DFT results

Rh_Hf substitutional defect in amorphous Hf41Si11N48, mean of the per-site values by RPBE on r2SCAN geometries (remark: not checked against measurements; a learned potential made the glass; some hops differ from the host atom's; some hops don't start from their lowest state; sites were chosen for an easy hop of the host's atom) => E_bind to an adjacent Hf vacancy (> 0 for attraction) -0.90 eV, vacancy-assisted diffusion activation energy measured from the Hf self-diffusion value (difference of migration barriers, less the binding to the vacancy) 0.04 eV